Computed values

HfTaAl$_6$ (space group I4mm), (110) facet | r2SCAN | surface energy per unit area: 1.70 J/m^2
LuPd2Au2 (space group Cmmm) | r2SCAN | E$_{form}$: -0.73 eV atom⁻¹
Si4N5 (space group C2/m), temperature: 300 | r2SCAN | κ$_L$ along the highest-κ direction at 300 K (r2SCAN, BTE): 264.71 W/m-K | isotopically pure average lattice thermal conductivity at 300 K (r2SCAN, BTE): 147.95 W/m-K | 4ph scattering rate Γ$_{4ph}$ normalised by the total rate for heat-carrying modes at 300 K (BTE with r2SCAN force constants): 1.9 % | thermal-conductivity-weighted median phonon mean free path at 300 K from r2SCAN BTE calculations: 351.9 nm | phononic thermal conductivity κ$_{ph}$ parallel to the crystallographic a axis at 300 K from the BTE at the r2SCAN level: 73.72 W/m-K | b-axis lattice thermal conductivity at 300 K from the Boltzmann transport equation with r2SCAN: 264.71 W/m-K
HfTi$_4$Mo$_3$ (space group R-3m), (0001) facet | r2SCAN | surface energy per unit area: 2.28 J/m^2
LiAgSn2Si3As6 (space group I222), temperature: 300 | Boltzmann equation in r2SCAN+rVV10 | r2SCAN BTE lattice thermal conductivity at 300 K, averaged over x, y and z: 1.88 W/m-K | lowest directional κ$_L$ at 300 K (r2SCAN, phonon BTE): 1.78 W/m-K | lattice thermal conductivity anisotropy ratio κ$_{max}$/κ$_{min}$ at 300 K (BTE, r2SCAN): 1.12 | r2SCAN Boltzmann-equation mean phonon linewidth relative to frequency at 300 K: 1.52 % | ratio of coherence conductivity κ$_c$ to total lattice thermal conductivity κ$_L$ at 300 K (BTE with the r2SCAN functional): 8.00 %
Cu$_2$Se (space group Pca2$_1$) | HSE06+D3 | wavenumber of the most intense infrared band (HSE06): 110 cm⁻¹ | maximum IR mode intensity calculated with HSE06: 44 km/mol per formula unit | volume-normalized sum of all IR mode intensities calculated with HSE06: 4.38 km/mol per Å³ | fraction of the total IR intensity in the strongest line (HSE06): 22 % | highest zone-centre vibrational wavenumber from HSE06, excluding the LO shift: 253 cm⁻¹
CaBi$_4$Nb$_2$O$_{11}$Te (space group Pmc2$_1$) | r2SCANh | calculated bandgap energy: 1.11 eV
CrWO$_4$ (space group C2/m) | r2SCAN | formation energy ΔE$_{cp}$ relative to the most competing phases: -23 meV per atom
Li$_2$WN$_2$ (space group P6$_3$/mmc), temperature: 300 | r2SCAN | phonon thermal conductivity along the c axis at 300 K from r2SCAN Boltzmann transport calculations: 12.97 W/m-K
YPdSi2 (space group Cmcm), (001) surface | r2SCAN+rVV10 | E$_{vac}$ − E$_F$: 4.16 eV
LiVO$_3$ (space group R3c), (11-23) facet | r2SCAN (remark: may be polar) | surface energy per unit area: 0.76 J/m^2
Mg$_2$InSbTe$_2$ (space group Pmn2$_1$) | r2SCAN+rVV10 | magnetic moment per atom: 0.00 Bohr magnetons per atom
NaHgAsS$_4$ (space group I-4) | r2SCAN+rVV10 | B$_0$: 27 GPa
SrCa$_3$Al$_{16}$O$_{28}$ (space group P2) | r2SCAN | B$_0$: 120 GPa
Gd2GeO5 (space group P21/c) | r2SCAN | thermal-conductivity-weighted median phonon mean free path at 300 K from r2SCAN BTE calculations: 15.4 nm | 4ph scattering rate Γ$_{4ph}$ normalised by the total rate for heat-carrying modes at 300 K (BTE with r2SCAN force constants): 10.6 %
LiMnF$_3$ (space group Pc) | r2SCAN+U, an upper bound | energy gain from the polar distortion: 31.9 meV per atom | polarization switching barrier: 83.4 meV per atom